Simulation summary

We ran MACE-MPA-0 (machine-learned potential) on MgSn₃N₄ (space group I4/mmm) and found that its shear modulus (Hill average) is 53.02 GPa, its Young's modulus (Hill average) is 139.9 GPa, its elastic constant C11 is 200.3 GPa, its elastic constant C12 is 98.88 GPa, its elastic constant C13 is 94.23 GPa and its elastic constant C33 is 184.7 GPa.